Computed values

Calculations on cubic hafnium(IV) sulfide (No. 227) with r2SCAN yield a shortest Hf–S bond length of 2.55 Å.
With r2SCAN, we obtain for perovskite calcium zirconium sulfide (No. 62) a shortest Zr–S bond length of 2.55 Å and a shortest Ca–S bond length of 2.82 Å.
With r2SCAN, we obtain for tetragonal silver tetrathioarsenate (No. 121) a shortest As–S bond length of 2.20 Å and a shortest Ag–S bond length of 2.53 Å.
Calculations on AgOF (P-1) with r2SCAN yield a shortest O–O distance of 1.24 Å, a shortest Ag–O bond length of 2.32 Å and a shortest Ag–F bond length of 2.37 Å.
With r2SCAN+rVV10, we obtain for AlSiTe3 (P-31m) a shortest Si–Si distance of 2.28 Å, a shortest Si–Te bond length of 2.51 Å and a shortest Al–Te bond length of 2.84 Å.
With r2SCAN, we obtain for tetragonal Ba2O7Sn2Sr (No. 139) a shortest Sn–O bond length of 2.03 Å, a shortest Ba–O bond length of 2.66 Å and a shortest Sr–O bond length of 2.85 Å.
Calculations on monoclinic lead(II) zirconate (No. 8) with r2SCAN yield a shortest Zr–O bond length of 2.02 Å and a shortest Pb–O bond length of 2.33 Å.
Calculations on Na3Ni(CO3)(PO4) (P21/m) with r2SCAN+U yield a shortest C–O bond length of 1.28 Å, a shortest P–O bond length of 1.53 Å, a shortest Ni–O bond length of 2.03 Å and a shortest Na–O bond length of 2.27 Å.
With r2SCAN+rVV10, we obtain for tetragonal Br2CuO2Sr2 (No. 139) a shortest Cu–O bond length of 1.99 Å, a shortest Sr–O bond length of 2.59 Å and a shortest Cu–Br bond length of 3.06 Å.
With r2SCAN+U, we obtain for rhombohedral CoLa2O6Zn (No. 148) a shortest Co–O bond length of 1.88 Å, a shortest Zn–O bond length of 2.04 Å and a shortest La–O bond length of 2.44 Å.
Calculations on monoclinic dicalcium diborate (No. 14) with r2SCAN yield a shortest B–O bond length of 1.36 Å and a shortest Ca–O bond length of 2.29 Å.
With r2SCAN, we obtain for Bi2OS2 (Cmc21) a shortest Bi–O bond length of 2.20 Å and a shortest Bi–S bond length of 2.71 Å.
Calculations on trigonal BaGaHSn (No. 156) with r2SCAN yield a shortest Ga–H bond length of 1.72 Å, a shortest Ba–H bond length of 2.69 Å and a shortest Ga–Sn bond length of 2.72 Å.
Calculations on tetragonal Cu2MnSnTe4 (No. 121) with r2SCAN+rVV10 yield a shortest Cu–Te bond length of 2.57 Å, a shortest Mn–Te bond length of 2.72 Å and a shortest Sn–Te bond length of 2.80 Å.
With r2SCAN+rVV10, we obtain for tetragonal AlSe2Tl (No. 140) a shortest Al–Se bond length of 2.41 Å and a shortest Tl–Tl distance of 3.17 Å.
Calculations on hexagonal aluminium orthovanadate (No. 186) with r2SCAN yield a shortest V–O bond length of 1.70 Å and a shortest Al–O bond length of 1.74 Å.
Calculations on monoclinic FHoMoO4 (No. 14) with r2SCAN yield a shortest Mo–O bond length of 1.73 Å and a shortest Ho–F bond length of 2.20 Å.
With r2SCAN+rVV10, we obtain for trigonal BaCa2P2 (No. 164) a shortest Ca–P bond length of 2.86 Å and a shortest Ba–P bond length of 3.40 Å.
With r2SCAN+rVV10, we obtain for tetragonal AlInMgTe4 (No. 82) a shortest Al–Te bond length of 2.63 Å, a shortest Mg–Te bond length of 2.80 Å and a shortest In–Te bond length of 2.81 Å.
Calculations on Ba3MgIrO6 (R-3c) with r2SCAN yield a shortest Ir–O bond length of 2.04 Å, a shortest Mg–O bond length of 2.18 Å and a shortest Ba–O bond length of 2.63 Å.
With r2SCAN, we obtain for orthorhombic B2Li2S5 (No. 63) a shortest B–S bond length of 1.80 Å and a shortest Li–S bond length of 2.54 Å.
Calculations on ZrTi2Ni2Pd2As4 (Pm) with r2SCAN yield a shortest Ni–As bond length of 2.32 Å, a shortest Ti–As bond length of 2.49 Å, a shortest Pd–As bond length of 2.50 Å and a shortest Zr–As bond length of 2.68 Å.
Calculations on rhombohedral B2O6SrTi (No. 148) with r2SCAN yield a shortest B–O bond length of 1.37 Å, a shortest Ti–O bond length of 1.96 Å and a shortest Sr–O bond length of 2.56 Å.
Calculations on monoclinic FNaO4PY (No. 12) with r2SCAN yield a shortest P–O bond length of 1.53 Å, a shortest Y–F bond length of 2.27 Å and a shortest Na–F bond length of 2.42 Å.